Computed values

RPBE//r²SCAN+rVV10 gives the removal of one surface atom as CH(g) on H-adsorbed diamond(100) (θ = 15.8 H/nm², clean starting surface: 2×1, symmetric dimers) (1.01 nm² surface cell) (remark: not checked against measurements; an upper bound; r2SCAN+rVV10's magnetism here may be an artefact) a lowest-energy removal cost among the sites examined, any ligands taken off the surface of 10.03 eV. r²SCAN with half a core hole predicts that an O atom (neighbours Ga at 1.87 Å (which has 5 O), Zn at 1.97 Å (4 O), In at 2.23 Å (5 O), In at 2.31 Å (6 O); 2.96 Å from the defect) at an O vacancy (charge 0; the missing O was bonded to 2 In and 2 Zn; nearest metals Zn at 1.6 Å, Zn at 1.7 Å, In at 1.9 Å, In at 2.6 Å and Ga at 3.4 Å) in In-Ga-Zn oxide (amorphous, 2:1:2 metal atomic ratio) (spectrum broadened by 1 eV, photon energies calibrated using the experimental ZnO peak) (remark: not checked against measurements; a learned potential made the glass) has an O K-edge absorption cross section at the 1st of 3 peaks of 0.92 Mb, a maximum cross-section σ_max of O K-edge absorption peak 2 of 3 of 1.28 Mb and a σ_peak (O K-edge XAS, peak 3 of 3) of 0.40 Mb. RPBE//r²SCAN+rVV10 predicts that the reaction MoCp2H2 → MoH(C5H5)2* + H* (MoCp2H2 = bis(cyclopentadienyl)dihydridomolybdenum) on clean (111) surface of platinum (1.07 nm² supercell) (remark: r2SCAN+rVV10 missed its lab check on barriers; its electronic state is in doubt; the adsorbed molecule has a nearly broken bond) has an activation barrier relative to the adsorbed state of 0.41 eV. r²SCAN ΔSCF on r²SCAN+rVV10 geometries gives a surface O atom (bonded to H and 2 Zn, and to Ga of the adsorbate; donating an H bond to Cl; 0.8 Å below the adsorbate-free surface's top heavy atom) beside reacted GaCl3 (split into Cl2Ga (on O) and Cl (on Zn)) on amorphous InGaZnO4 bearing 6.9 OH groups per square nanometer (adsorbed at an areal density of 0.86/nm²) (remark: its lab check passed, but had no case like this; one small patch, and a learned potential made the glass; the surface is metastable, as it has a lower form; other products may be lower) an O 1s core-level binding energy (CLBE, from the surface's pre-adsorption vacuum level, aligned to one measured peak) of 537.17 eV, a binding energy offset of the oxygen 1s photoemission peak from the substrate's own peak of 2.62 eV, an initial-state contribution to the substrate-referenced oxygen 1s binding-energy shift of 1.75 eV and a final-state contribution to the O 1s core-level shift relative to the substrate peak of 0.87 eV.